Simulation summary

Within RPA@r²SCAN, orthorhombic Ti2Ga3B in Imm2 (remark: doubtful: the cell and its end members may not have kept one structure) is found to have an alloy formation enthalpy from the P6/mmm parent compounds TiB2 and TiGa2 of 309.7 meV atom⁻¹.